First-principles data

Calculations on an As-for-N substitution next to an As-for-N substitution in wurtzite GaN (P63mc) (charge +1, spin 1/2, about Cs symmetry, nucleus: Ga with 4 N at 1.93 to 1.95 Å, 5.05 Å from the atom with the most spin, mean of 2 alike) with PBEsol on HSE06 geometries yield a ⁶⁹Ga quadrupole coupling constant of -5.66 MHz and a site spin magnetisation (Voronoi-cell integration) of 0.006 electrons.